1. CH3N(CH3)CH2CHCH2 adsorbed on Ni/Si-terminated NiSi(010) (axes b < a < c): detailed balance with unit sticking on optB88-vdW//rev-vdW-DF2 (remark: the same calculation in rev-vdW-DF2 missed its lab check on binding energies) common logarithm of the desorption rate coefficient k_des in s⁻¹ at 200 °C -9.3, common logarithm of the desorption rate coefficient k_des in s⁻¹ at 300 °C -4.2, common logarithm of the desorption rate coefficient k_des in s⁻¹ at 400 °C -0.6